{"formula": "indium gallium oxide (amorphous, 2 In per 1 Ga)", "case": "In atom (bonded to 5 O; 3.12 Å from the defect) at an O vacancy holding two H (charge 0; as two H on metals; the missing O was bonded to 4 In; nearest metals In at 2.2 Å, In at 2.2 Å, In at 2.3 Å, In at 2.4 Å and Ga at 3.7 Å)", "xc": "DFT-r2SCAN", "remark": "such values missed their lab check, which had only other elements; a learned potential made the glass; the sign means little, as η is near 1", "QCC C_Q for In-115 [MHz]": -175, "η_Q": 0.94}